DFT results

Formula  Case  Functional  Remark  Intensity-weighted average harmonic wavenumber [cm-1]
a-SiO2 surface at a coverage of 4.1 OH/nm²  band of the Si-O stretch of OH bonded to Si (mixed with the antisymmetric Si-O stretch of O bonded to two Si; the lower in wavenumber of 2 such; 2 modes per cell) at the reacting site after the step O-H* + O-SiMe2(NMe2)* → (O)2SiMe2* + HNMe2 (earlier: SiMe2(NMe2)2 binds at O-H and loses NMe2 as HNMe2), 1.5 nm² per periodic cell  PBEsol  such values missed their lab check in r2SCAN+rVV10; one small patch, and a learned potential made the glass; the product may have lower forms  966